Computed values

Compound  Symmetry  Method  Remark  Density of states within about 0.4 eV of the Fermi level [states/eV per atom]
intermetallic PtAu₃Ag₄  P1̄, triclinic  hybrid DFT (HSE06)  -  0.263
GdSnO  P4/nmm  DFT-PBEsol  doubtful  0.285